Computed values

Calculations on Br<sub>3</sub>CsLi<sub>2</sub> in P-4m2 with AM05 yield a mean electron effective mass of 0.36 electron masses.

Calculations on AsBa<sub>2</sub>BiLi<sub>2</sub> in P-6m2 with DFT (LDA) (remark: doubtful) yield a mean electron effective mass of 0.14 electron masses.